{"compound": "Zr2FeNiSb2", "space_group": "I-42d", "system": "temperature: 600, doping: 21", "method": "r²SCAN", "N_v*K* at 600 K for an electron density of 10²¹ cm⁻³": 1.5, "n-type PF_best/PF_worst at 600 K and the optimal doping for the best axis": 2.5, "N_v*K* at 600 K for a hole density of 10²¹ cm⁻³": 4.1, "p-type PF_best/PF_worst at 600 K and the optimal doping for the best axis": 19.7}